DFT results

Cu<sub>2</sub>GdZn<sub>3</sub> in P6/mmm
functional: r²SCAN
formation energy per atom: -0.32 eV atom⁻¹